Task: estimate the rev-vdW-DF2 result for trigonal PbReS2Se2 (P3m1, No. 156) (at 6 GPa).
Answer: V/N 19.9 Å^3/atom

Q: What does revPBE give for a 2D sheet of GeSe?
A: The IP is 4.45 eV.

Q: What does RPBE give for a 2D sheet of LaOBiS2 (+1.6% biaxial strain in its plane)?
A: The IP is 5.24 eV.

Task: estimate the MACE-MPA-0 (machine-learned potential) result for NbZr2SnO8 (Amm2).
Answer: V/N 11.8 Å^3/atom

Task: estimate the MS2 result for orthorhombic PbO (Pmn21, No. 31) (on the lattice of SnO).
Answer: effective mass of electrons 0.26 m₀

Q: What does LDA give for monoclinic VNbO4 (P21, No. 4) (spins ferromagnetic)?
A: The DOS within ~0.4 eV of EF is 0.475 states/eV per atom, the near-EF spin polarization is 72.57 % and the largest atomic spin magnetic moment is 1.331 Bohr magnetons.

Q: What does vdW-DF2 give for Sc2TaBiO8 (I-4)?
A: The computed E_gap is 1.67 eV.

Task: estimate the MACE-MPA-0 (machine-learned potential) result for tetragonal PbNaO2 (P4/mmm, No. 123).
Answer: second-order elastic constant C44 44.86 GPa

Q: What does PET-OMat-S (machine-learned potential) give for In2GaSb3 (I-4m2)?
A: The bulk modulus B0 is 37 GPa.

Q: What does GGA-PBEsol give for B2 PdMn (-1.5% biaxial strain in the (110) plane)?
A: The volumetric mass density is 9.600 g/cc, the mean distance to the closest neighbouring atom is 2.602 Å, the shortest Pd–neighbor distance in the first coordination shell is 2.602 Å, the longest center-to-vertex distance in the Pd coordination polyhedron is 2.653 Å and the perpendicular strain ε⊥ along the (110) normal is 1.405 %.

Task: estimate the LDA result for RhMnS4 (P21/c).
Answer: formation energy -0.93 eV atom⁻¹

Q: What does PBE+D3(BJ) give for rhombohedral InGaS2 (R3m, No. 160) (remark: without LO-TO splitting)?
A: The highest Γ-point phonon frequency is 323 cm^-1.